Computed values

| compound | case | theory | remark | ⁹¹Zr quadrupole coupling constant C_Q [MHz] | EFG asymmetry (V_xx − V_yy)/V_zz | local spin population from Voronoi analysis [electrons] | s-orbital spin population in the atom's PAW sphere [electrons] | l = 1 component of the spin population in the atom's PAW sphere [electrons] | atomic d spin population ρ_d (PAW sphere) [electrons] |
|---|---|---|---|---|---|---|---|---|---|
| baddeleyite (zirconia) | Cl_O-Mg_Zr pair, charge 0, spin 1/2, on the O site with 3 Zr at a mean 2.09 Å, about C1 symmetry, nucleus: Zr with 6 O at 2.05 to 2.25 Å and 1 Cl at 2.67 Å, 5.1 Å from the atom with the most spin | HSE06 | this charge is never the stable one | -44.9 | 0.35 | 0.009 | 0.001 | 0.001 | 0.003 |